r2SCAN+U predicts that Np3InRb2O12 [#12] has a per-atom electron population of the occupied Rb(4p) states of 6.0, a centroid of the occupied Rb 4p PDOS (E_VBM = 0) of -9.54 eV, a per-atom electron population of the occupied In(5s) states of 0.5, a centroid of the occupied In 5s PDOS (E_VBM = 0) of -5.78 eV, a per-atom electron population of the occupied In(5p) states of 0.6 and a centroid of the occupied In 5p PDOS (E_VBM = 0) of -3.58 eV.
r2SCAN+U+rVV10 gives FeTl3Cl6 [#36] an average volume of thallium atoms by Bader partitioning of 32.7 Å^3, an average volume of iron atoms by Bader partitioning of 11.3 Å^3 and an average volume of chlorine atoms by Bader partitioning of 33.8 Å^3.